According to r2SCAN meta-GGA, an additional O atom in a-Ti42C17N41 (mean of the per-cell values) (remark: not checked against measurements; an unconverged hop may be higher; a cell of the glass isn't fully settled; the settled glass's own saddles weren't calculated, which makes the barrier unsure; a learned potential made the glass) has a zero-point correction to the activation energy of permeation (from triplet O2 gas) of 0.02 eV.
At the r2SCAN meta-GGA level, an additional N atom in a-Ta4N (mean of the per-cell values) (remark: not checked against measurements; exchange with the host's own atoms wasn't searched, and may be easier; a learned potential made the glass) shows a zero-point correction to the activation energy of permeation from N2 gas of -0.01 eV and a ZPVE correction to the diffusion activation energy of -0.03 eV.